Computed values

crystal; space group; case; method; remark; change in the relaxed work of separation per H atom (its segregation energy from the crystal to the new surface, negative if it embrittles) [eV]; relative change in the relaxed work of separation (from the pure crystal's) [%]
Rh; Fm-3m; cleavage through a sheet of interstitial H in the (111) plane, 5.33 H per nm² or 1 per 3 primitive cells of the plane, neutral cell, cut between atomic planes 2.19 Å apart; r2SCAN+rVV10 on r2SCAN geometries; r2SCAN probably overstates the clean faces' magnetism; -0.85; -13.6